DFT results

MgBeO2 (space group I-42d), temperature: 300, grain: 20 | r²SCAN+rVV10 | lattice thermal conductivity along the c axis at 300 K (BTE, r2SCAN) 30.14 W m-1 K-1
SbB3N3 (space group P3) | r²SCAN+rVV10 | total magnetic moment per atom 0.00 μB per atom
Sc-Hf-Ta-Ru compound Sc<sub>2</sub>HfTaRu<sub>4</sub> (space group P4/mmm) | DFT (r2SCAN) | r2SCAN resistivity of a square wire of width 8 nm at 300 K 22.4 micro-ohm cm
HgS (mercury(II) sulfide) (space group Pnma) | r²SCAN+D4 | calculated electronic band gap 1.79 eV [experimental value: HgS (P3121): band gap = 2.0 eV (red form)]
BaZnGa (space group P6/mmm) | DFT (r2SCAN) | cell volume per atom 28.7 A^3/atom
Hf7Cu10 (space group Cmce) | DFT (r2SCAN) | mass density 11.77 g cm⁻³ | energy above the convex hull of competing phases -25 meV per atom | cohesion energy 5.10 eV per atom | DOS(E<sub>F</sub>) 0.57 per eV per atom
AgNbO3 (space group R3c), (11-20) surface | DFT (r2SCAN) | IP 6.38 eV
CaIn2Se4 (space group Cccm) | r²SCAN+rVV10 | total magnetic moment per atom 0.00 μB per atom